First-principles data

IrO2 (iridium dioxide) (#136), Al impurity, chemical potentials bounded by the elemental phases or spontaneous vacancy formation, competing compounds not considered by r2SCAN (remark: not checked against measurements) -> equilibrium activation energy for diffusion by the interstitial mechanism, relative to its most stable site (Ir-rich limit) 4.73 eV, equilibrium activation energy for diffusion by the interstitial mechanism, relative to its most stable site (O-rich limit) 7.59 eV
NbN (niobium mononitride) (#187), Cu impurity, chemical potentials bounded by the elemental phases or spontaneous vacancy formation, competing compounds not considered by PBEsol on r²SCAN geometries (remark: not checked against measurements) -> equilibrium activation energy for diffusion by the interstitial mechanism, relative to its most stable site (Nb-rich limit) 6.93 eV, equilibrium activation energy for diffusion by the interstitial mechanism, relative to its most stable site (N-rich limit) 9.59 eV
MoN (molybdenum mononitride) (#62), Cu impurity, chemical potentials bounded by the elemental phases or spontaneous vacancy formation, competing compounds not considered by PBEsol on r²SCAN geometries (remark: not checked against measurements; the perfect host can distort, which makes this less sure; this route is in doubt) -> equilibrium activation energy for diffusion by the interstitial mechanism, relative to its most stable site (Mo-rich limit) 6.10 eV, equilibrium activation energy for diffusion by the interstitial mechanism, relative to its most stable site (N-rich limit) 7.17 eV
TiB2 (titanium diboride) (#191), Al impurity, chemical potentials bounded by the elemental phases or spontaneous vacancy formation, competing compounds not considered by PBEsol on r²SCAN geometries (remark: not checked against measurements; may not be converged with the cell's size; this route is in doubt) -> equilibrium activation energy for diffusion by the interstitial mechanism, relative to its most stable site (Ti-rich limit) 8.69 eV, equilibrium activation energy for diffusion by the interstitial mechanism, relative to its most stable site (B-rich limit) 11.68 eV
TiSi2 (Fddd), dissolved Mo, rich limits set by the pure elements or spontaneous vacancies, ignoring other compounds by RPBE on r²SCAN geometries (remark: not checked against measurements) -> equilibrium activation energy for diffusion by the interstitial mechanism, relative to its most stable site (Ti-rich limit) 3.73 eV, equilibrium activation energy for diffusion by the interstitial mechanism, relative to its most stable site (Si-rich limit) 5.27 eV
WC (P-6m2), dissolved Mg, rich limits set by the pure elements or spontaneous vacancies, ignoring other compounds by RPBE on r²SCAN geometries (remark: not checked against measurements) -> equilibrium activation energy for diffusion by the interstitial mechanism, relative to its most stable site (W-rich limit) 7.66 eV, equilibrium activation energy for diffusion by the interstitial mechanism, relative to its most stable site (C-rich limit) 8.06 eV
Ti5Si3 (pentatitanium trisilicide) (#193), Ta impurity, chemical potentials bounded by the elemental phases or spontaneous vacancy formation, competing compounds not considered by PBEsol on r²SCAN geometries (remark: not checked against measurements) -> equilibrium activation energy for diffusion by the interstitial mechanism, relative to its most stable site (Ti-rich limit) 3.54 eV, equilibrium activation energy for diffusion by the interstitial mechanism, relative to its most stable site (Si-rich limit) 4.89 eV
Ti (P63/mmc), dissolved Cu by PBEsol on r²SCAN geometries (remark: the same calculation in r2SCAN missed its lab check) -> equilibrium interstitial diffusion activation energy Q, measured from its lowest-energy site 2.04 eV
Ta4N5 (I4/m), dissolved Cu, rich limits set by the pure elements or spontaneous vacancies, ignoring other compounds by PBEsol on r²SCAN geometries (remark: not checked against measurements; this route is in doubt) -> equilibrium activation energy for diffusion by the interstitial mechanism, relative to its most stable site (Ta-rich limit) 5.66 eV, equilibrium activation energy for diffusion by the interstitial mechanism, relative to its most stable site (N-rich limit) 6.05 eV
TiN (Fm-3m), dissolved Ag, rich limits set by the pure elements or spontaneous vacancies, ignoring other compounds by optB86b-vdW on r²SCAN geometries (remark: not checked against measurements) -> equilibrium activation energy for diffusion by the interstitial mechanism, relative to its most stable site (Ti-rich limit) 7.34 eV, equilibrium activation energy for diffusion by the interstitial mechanism, relative to its most stable site (N-rich limit) 9.65 eV
Ta (Im-3m), dissolved Ag by RPBE on r²SCAN geometries (remark: the same calculation in r2SCAN missed its lab check) -> equilibrium interstitial diffusion activation energy Q, measured from its lowest-energy site 4.56 eV
Zr (zirconium) (#194), Cu impurity by r2SCAN (remark: this method missed its lab check; this route is in doubt) -> equilibrium interstitial diffusion activation energy Q, measured from its lowest-energy site 1.22 eV